Crystal, Space group, System, Method, Result
HfZrTaSe6, "P3m1, #156", "tellurium on the selenium site (site 2 of 6), on 1 of 24 sublattice sites", rVV10, density of states within about 0.4 eV of the Fermi energy 0.320 states/eV per atom
ZrSnPtS6, Cm, "sheet, 2 layers", rVV10, VBM depth below vacuum 6.50 eV